[transition-state theory on rev-vdW-DF2//r2SCAN+rVV10] Ru (0001), bare, reaction Ru(cymene)(chd) → C16H21Ru* + H* (by C-H scission; Ru(cymene)(chd) = (1,3-cyclohexadiene)(p-cymene)ruthenium) at a full inhibitor layer of bis(dimethylamino)dimethylsilane (bound by SiMe2(NMe2)2 → SiC6H17N2* + ½ H2; 1.9 per nm²), less one molecule per cell,, 1.57 nm² cell, gas at 10 Pa (remark: not checked against measurements; a spectator ligand has slipped on or left its metal; from a constrained structure, not a true saddle; the top may be a constrained point on the way into the layer; with estimated vibrations): common logarithm of the rate coefficient for the reverse process (per second) at 250 °C = 1.0
[transition-state theory on rev-vdW-DF2//r2SCAN+rVV10] pristine TiN(100), reaction Ru(EtCp)2 → C14H17Ru* + H* (by C-H scission, on the surface's metal atoms; Ru(EtCp)2 = bis(ethylcyclopentadienyl)ruthenium) at a full inhibitor layer of diethyl disulfide (bound by Et2S2 → 2 C2H5S*; 2.8 per nm²), less one molecule per cell,, 1.78 nm² cell, gas at 10 Pa (remark: not checked against measurements; other bonds change too; with estimated vibrations): common logarithm of the rate coefficient for the reverse process (per second) at 250 °C = 12.9
[transition-state theory on optB88-vdW//r2SCAN+rVV10] W (110), bare, reaction W(CO)6 → W(CO)5* + CO* at a full inhibitor layer of aniline (bound by aniline → C6H6N* + ½ H2; 2.7 per nm²), less one molecule per cell,, 1.48 nm² cell, gas at 10 Pa (remark: not checked against measurements; from a constrained structure, not a true saddle; other bonds change too; the top may be a constrained point on the way into the layer; with estimated vibrations): common logarithm of the rate coefficient for the reverse process (per second) at 250 °C = -13.9
[transition-state theory on rev-vdW-DF2//r2SCAN+rVV10] bare Mo(110), reaction C2F3O* + H2 → C2HF3O + H* at a full inhibitor layer of CF3COOH (bound by CF3COOH → C2OF3* + O* + ½ H2; 3.9 per nm²), 1.54 nm² cell, gas at 10 Pa (remark: r2SCAN+rVV10 missed its lab check on layers' densities and losses; a lower path may exist): common logarithm of the rate coefficient for the reverse process (per second) at 250 °C = 7.0, log10 of the reaction probability at 250 °C = -8.9